Calculated properties

Compound & Theory & Hirshfeld partial charge on the Ir atom of the first product [e] & r(O–H) for the bond formed in the second product [Å] & Mayer bond order (MBO) of the newly formed O–H bond in the second product & Hirshfeld charge of the oxygen atom in the second product [e] \\
\hline
gas-phase abstraction Ir(ethylcyclopentadienyl)(CO)2 + OH → Ir(cyclo[C(CH2CH2)CHCHCHCH])(CO)2 + H2O & ωB97X-D3(BJ) & 0.04 & 0.96 & 1.00 & -0.33 \\